Computed values

PET-OMAD-S (machine-learned potential) run on rhombohedral Hf5N8Sc3 [R-3m], Hf_Sc[0], 32-atom supercell, referenced to the pure elements finished: formation energy E_f = 0.62 eV
TM run on monoclinic ordered InAs0.5Sb0.5 [Pm], V_In[0] (site 3 of 6), 24-atom supercell, referenced to the pure elements (remark: doubtful: it includes the strain energy of another functional's geometry) finished: formation energy E_f = 2.31 eV
DFT-PBEsol run on tetragonal CoGeHf [P4/nmm], V_Co[0], 24-atom supercell, referenced to the pure elements finished: formation energy E_f = 1.43 eV
DFT-r2SCAN run on monoclinic Nb3Ti4 [P2_1/m], Ti_Nb[0] (site 2 of 3), Nb-rich environment, 28 atoms per supercell finished: formation energy E_f = -0.03 eV
DFT-PBEsol run on tetragonal C2PtU2 [I4/mmm], B_i[0], 25-atom supercell, referenced to the pure elements finished: formation energy E_f = 1.39 eV
DFT-PBEsol run on monoclinic AlGaInP3 [Pm], In_P[0] (next to 1 Al, 1 Ga and 2 In), 24-atom supercell, referenced to the pure elements (remark: doubtful) finished: formation energy E_f = 2.85 eV
MACE-MPA-0 (machine-learned potential) run on trigonal Ba6RhSb2 [P31m], V_Ba[0] (11-fold site), 27-atom supercell, referenced to the pure elements (remark: doubtful: a label or description may not fit the structure that was computed) finished: formation energy E_f = 0.82 eV
DFT-HSE06 run on monoclinic CdHg5Se2Te4 [Cm], Se_i[0], 36-atom supercell, referenced to the pure elements (remark: doubtful: it includes the strain energy of another functional's geometry) finished: formation energy E_f = 1.43 eV
DFT-HSE06 run on trigonal ordered Mg0.375Zn0.625S [P3m1], S_i[0], 48-atom supercell, referenced to the pure elements (remark: doubtful: it includes the strain energy of another functional's geometry) finished: formation energy E_f = 1.88 eV
DFT-r2SCAN run on orthorhombic TiW [Pmmn], V_W[0] (next to 4 Ti and 4 W), Ti-rich environment, 32 atoms per supercell finished: formation energy E_f = 2.49 eV
r²SCAN+D3(BJ) run on YC3O6H3 [R3m], neutral H vacancy, 26-atom cell, from the pure elements finished: formation energy E_f = 2.00 eV
r²SCAN+rVV10 run on orthorhombic MnTaV [Imma], Vac_Mn[0], 36-atom supercell, referenced to the pure elements (remark: doubtful: it includes the strain energy of another functional's geometry) finished: formation energy E_f = 2.92 eV
DFT-r2SCAN run on FeCr2O4 [Cmcm], neutral Cr vacancy, 42-atom cell, from the pure elements finished: formation energy E_f = 1.43 eV
PBEsol+D3(BJ) run on hilgardite-1A (B5Ca2ClH2O10) [P1], V_H[0] (site 1 of 2), 40-atom supercell, referenced to the pure elements (remark: doubtful: it includes the strain energy of another functional's geometry) finished: formation energy E_f = 3.12 eV
BEEF-vdW run on orthorhombic Ga2GeNa2S6 [Fdd2], Na_i[0], 44-atom supercell, referenced to the pure elements (remark: doubtful: it includes the strain energy of another functional's geometry) finished: formation energy E_f = -0.02 eV
DFT (LDA) run on tetragonal Al2IrRu3Ti2 [P4/mmm], V_Ti[0], 32-atom supercell, referenced to the pure elements (remark: doubtful: it includes the strain energy of another functional's geometry) finished: formation energy E_f = 5.61 eV